Computed values

With DFT (PBEsol), we obtain for a free-standing 2D crystal of Sc2Se2Te (in-plane εxx = εyy = +1.2%) a lowest optical phonon at the zone centre (negative if imaginary) of 59.31 cm⁻¹.
With MACE-MPA-0 (machine-learned potential), we obtain for VAuC2O6 (space group #148) (remark: doubtful: it relaxed to a cell whose proportions differ from the given one's by over 8%) a volume of 12 Å³/atom.